1. gaseous FeI(CO)4, name: tetracarbonyliodoiron: ωB97M-V//ωB97X-D3(BJ) change in the cation's energy on relaxing from the neutral's geometry -0.22 eV, change in the anion's energy on relaxing from the neutral's geometry -0.60 eV
2. lone copper adatom on otherwise adsorbate-free β-Si$_{3}$N$_{4}$(0001): rev-vdW-DF2 (remark: the same calculation in r2SCAN+rVV10 missed its lab check on barriers; the surface is metastable, as it has a lower form) hopping diffusion barrier in the easiest direction 0.552 eV
3. amorphous 10:1:1 indium-gallium-zinc oxide, In atom (bonded to 7 O; to 6 O without the defect; 2.40 Å from the defect) at interstitial H (charge -1; as a hydroxyl; nearest metals Ga at 2.4 Å, In at 2.4 Å, Zn at 2.6 Å, In at 2.8 Å and In at 3.1 Å): r2SCAN (remark: such values missed their lab check, which had only other elements; a learned potential made the glass; metals trap two of the electrons, and in HSE06 such forms are almost never as stable as charge +1; includes a lasting rearrangement of the glass) quadrupole coupling C_Q of ¹¹⁵In 95 MHz, field-gradient asymmetry η 0.78
4. an isolated pair of neutral Mg and As atoms, lowest electronic state found, relative to the separate atoms: scalar-relativistic PBE0 (remark: not checked against measurements) interaction energy (1.1 Å apart) 44.10 eV, interaction energy (1.2 Å apart) 30.55 eV, interaction energy (1.3 Å apart) 21.55 eV, interaction energy (1.4 Å apart) 15.30 eV, interaction energy (1.5 Å apart) 10.85 eV, interaction energy (1.6 Å apart) 7.318 eV
5. Sb in place of one Cu atom 1.8 Å below the Cu(100) surface: BEEF-vdW on rescaled rev-vdW-DF2 geometries (remark: the same calculation in rev-vdW-DF2 missed its lab check on pure metals; metastable, as a structure with a displaced host atom lies lower) substitution energy (Sb taken from gaseous SbH3 minus 3/2 H2, Cu returned to solid Cu) -0.61 eV, segregation energy (from the like site 5.4 Å deep, negative if this site is favored) 0.25 eV
6. (101)-oriented α-cristobalite SiO$_{2}$ with a single-silanol surface concentration of 4.9 × 10¹⁴ cm⁻², surface O atom (bonded to Si, and to Si of the adsorbate; 0.4 Å below the adsorbate-free surface's top heavy atom) beside the adsorbed product of the step O-SiCl3* + H2O → O-SiCl2(OH)* + HCl (earlier: SiCl4 binds at O-H and loses Cl as HCl), adsorbed at an areal density of 0.61/nm²: r2SCAN on r2SCAN+rVV10 geometries (remark: the product may have lower forms) Bader charge of O (ground state) -1.63 e, Bader charge of O (with the core hole, counting its charge) -0.92 e
7. SiMe3(NMe2) adsorbed on hydroxylated α-Al2O3(0001), with 15.3 bridging OH per nm², coverage 0.73 per nm², intact: r2SCAN+rVV10 deformation energy of the surface 0.03 eV, deformation energy of the adsorbate 0.04 eV, interaction energy of the deformed adsorbate and surface -0.89 eV, nonlocal dispersion term of the adsorption energy -0.44 eV
8. distorted cubic TaN(100) without adsorbates, surface Ta atom (bonded to 5 N, and to O of the adsorbate; 0.5 Å below the adsorbate-free surface's top heavy atom; one of 2 alike) beside intact adsorbed O2, adsorbed at an areal density of 0.65/nm²: r2SCAN ΔSCF on r2SCAN+rVV10 geometries (remark: its lab check passed, but had no case like this; the thin slab distorts; the surface is metastable, as it has a lower form; the slab is probably too thin, so it may be 0.4 eV off; its calibration, in a metal, may not carry over; at best metastable, as a reacted form is lower) core-level Ta 4f7/2 binding energy (from the Fermi level, calibrated to one measured line) 23.93 eV
9. hafnium disilicide (Cmcm), Cl replacing Si, 4c Si position, closest atom Si at 2.39 Å: RPBE (remark: not checked against measurements) formation energy relative to that of Cl's most stable site (extreme Hf-rich limit, where a native defect costs no energy) 0.08 eV, formation energy relative to that of Cl's most stable site (extreme Si-rich limit, where a native defect costs no energy) 0.08 eV, formation energy relative to that of Cl's most stable site (chemical potentials midway between their two extremes) 0.08 eV
10. aluminum nitride (P6$_{3}$mc), 1/3[$\bar{1}$2$\bar{1}$0](10$\bar{1}$0) slip, cut through the narrow interlayer gap, 0.90 Å wide: r2SCAN slip vector length 3.107 Å
11. 2-atom W nanocluster on Ru(0001) with O occupying 25% of the hcp hollows in a (2×2) superstructure, most stable structure found, including reactions with the surface: r2SCAN+rVV10 (remark: it reacts with the surface, and a lower structure may well be missing; the slab's magnetism may be an artefact) shortest W-W distance within the cluster 3.10 Å, shortest distance to a surface O atom 1.78 Å, net Bader charge on the cluster 3.25 e, net Hirshfeld spin moment on the cluster 0.0 μB, adhesion energy against the free cluster frozen in this shape (positive if bound) 15.61 eV
12. a-InGaZnO$_{4}$ obtained at a quenching rate of 3 K ps⁻¹, Zn atom (bonded to 4 O at 1.97 to 2.07 Å), melt-quench model no. 8, without defects: HSE06 on r2SCAN geometries (remark: such values missed their lab check; a learned potential made the glass) quadrupole coupling C_Q of ⁶⁷Zn 25.0 MHz
13. amorphous 1:4:1 indium-gallium-zinc oxide, O atom (bonded to 4 Ga; 3.11 Å from the defect) at an O vacancy holding two H (charge +2; as one H on metal and a hydroxyl; the missing O was bonded to 3 Ga; nearest metals Ga at 1.8 Å, Ga at 2.4 Å, Ga at 2.8 Å, Ga at 2.9 Å and Ga at 3.1 Å): HSE06 on r2SCAN geometries (remark: such values missed their lab check; a learned potential made the glass) quadrupole coupling C_Q of ¹⁷O -2.40 MHz
14. Ga vacancy near the interface of Al2O3 on GaN(0001), GaN side of interface 1, the Ga-face (0001) of GaN facing Al$_{2}$O$_{3}$, 6.1 Å in, 4 N neighbours: TASK (remark: one site in one model; a metastable level in HSE06; a broken-symmetry spin state; the same calculation in HSE06 missed its lab check) transition level above valence band of GaN (+1/0) 0.04 eV
15. Ti on In's site with added H near the interface of amorphous Al2O3 on bixbyite In2O3(001), 3.7 Å into the bixbyite In2O3 from interface 1: HISS (remark: one site in one model; not checked against measurements) binding energy (positive if bound) relative to a free H atom (charge +1 before and after) 2.14 eV, binding energy (positive if bound) relative to a free H atom (Fermi level at the VBM of bixbyite In2O3) 5.22 eV, binding energy (positive if bound) relative to a free H atom (Fermi level at mid-gap of bixbyite In2O3) 3.45 eV, binding energy (positive if bound) relative to a free H atom (Fermi level at the CBM of bixbyite In2O3) 2.14 eV
16. a-Ta$_{2}$O$_{5}$ (4.7 OH/nm²), bis(ethylcyclopentadienyl)ruthenium adsorbed on a full inhibitor layer of acetylacetone (enol) (bound by Hacac + OH* → C5H7O2* + H2O; 3.1 per nm²), 1.27 nm² surface unit cell, gas-phase pressure of 10 Pa: transition-state theory on HSE06-D3(BJ)//r2SCAN+rVV10 (remark: not checked against measurements; crowded by its periodic images; one patch of a glass that a learned potential made; the slab has a lower form; with estimated vibrations) log10 of the equilibrium fractional coverage by the intact molecule, ignoring reactions (250 °C) -6.1
17. CN(ads) → C(ads) + N(ads) over Si-terminated NbSi$_{2}$ (10$\bar{1}$2): RPBE//rev-vdW-DF2 (remark: not checked against measurements; the surface itself rearranges) reaction energy (each species adsorbed separately) -0.27 eV
18. electron-impact fragmentation of SnH$_{2}$(CO) gas into the cation SnH(CO)⁺ and the atomic anion H⁻: r2SCAN-D4//ωB97X-D3(BJ) (remark: not checked against measurements) thermochemical threshold energy at 0 K 9.12 eV
19. *AlH(CH$_{3}$)I → *AlHI + *CH$_{3}$ on the Al-terminated (110) facet of Al$_{3}$Ta: r2SCAN+rVV10//rev-vdW-DF2 (remark: this method puts whole depositions too far uphill) reaction energy (each species adsorbed separately) 0.77 eV
20. Hf$_{0.5}$Zr$_{0.5}$O$_{2}$ (polar orthorhombic, No. 29) doped with Ge and Ti on 3.12% and 3.12% of the cation sites respectively, σ = 0, single SQS configuration, Hf$_{15}$Zr$_{15}$GeTiO$_{64}$: r2SCAN+rVV10 (remark: not checked against measurements) mean optical permittivity 4.93
21. Si$_{3}$Ge in the P-4m2 structure with 12.5% Sn occupancy of the Ge sublattice (1.5×10²¹ cm⁻³), ordered-alloy model without spin-orbit coupling, periodic arrangement of neutral dopant atoms, undoped bulk r2SCAN cell dimensions: TASK on r2SCAN geometries (remark: not checked against measurements) number of free carriers per dopant in the host's bands 0.00
22. MoOI$_{3}$ adspecies on the Si termination of Mo$_{3}$Si(110): detailed balance with unit sticking on RPBE//rev-vdW-DF2 (remark: the same calculation in rev-vdW-DF2 missed its lab check on binding energies) log10 of the desorption rate constant in s⁻¹ (200 °C) -0.3, log10 of the desorption rate constant in s⁻¹ (300 °C) 3.1, log10 of the desorption rate constant in s⁻¹ (400 °C) 5.5
23. Si(111), with one H on each top Si atom, etch step (*Si)SiF3 + HCl(g) → *SiH + SiClF3(g) (HCl breaking the last Si-Si back bond; once the site has reacted with 2 HF), 1.15 nm² cell: HSE06-D3(BJ)//r2SCAN+rVV10 (remark: not checked against measurements; other bonds change too) reaction energy (from the separated reactants to the adsorbed products, before desorption) -0.60 eV
24. amorphous 4:1:1 indium-gallium-zinc oxide, O atom (bonded to 2 In and 1 Ga at 1.84 to 2.18 Å), melt-quench model no. 3, without defects: r2SCAN with semicore states (remark: such values missed their lab check; a learned potential made the glass) quadrupole coupling C_Q of ¹⁷O 6.27 MHz